Simulation summary

compound & space group & theory & result \\
\hline
Ag3Cu3V2Te8 & R3m & r²SCAN & bulk modulus 26 GPa \\
trigonal In2AsP & P3m1 & HSE06 & theoretical least direct gap 0.88 eV \\
CaYC4 & I41/amd & r²SCAN & width of the clear window above the lowest plasmon 1.90 eV; width of the hyperbolic range of photon energy 0.25 eV; chroma C* 71; lightness L* 73; redness a* 18; yellowness b* 68 \\
orthorhombic NaGaTe2 & Cmc2_1 & r2SCAN, for one domain at 0 K & size of the longitudinal piezoelectric coefficient d along c 17.8 pC/N \\